First-principles data

compound  symmetry  case  theory  remark  wavenumber of the lowest-lying optical phonon at the Brillouin zone centre (negative if imaginary) [1/cm]
Au$_2$SbTe  P$\bar{6}$m2, hexagonal  -  PBEsol  -  45.46
Ag$_2$K  Imma, orthorhombic  in the unit cell of KIn$_2$  PBEsol  -  -38.60
ScPS  P4/nmm, tetragonal  -  r2SCAN  doubtful  -325.8
BiSBr  P21/m  -  rVV10  -  25.08
AlGa$_5$As$_4$Sb$_2$  Pmm2, orthorhombic  -  PBEsol  -  46.62
Tl$_3$YAc$_2$Te$_6$  C2/m, monoclinic  -  PBEsol  -  32.33
ZnRu$_2$V  P4/mmm, tetragonal  -1% [110] uniaxial strain  r2SCAN  -  77.54
AlCa$_2$N$_4$  I4/mmm, tetragonal  -  PBEsol  -  -45.42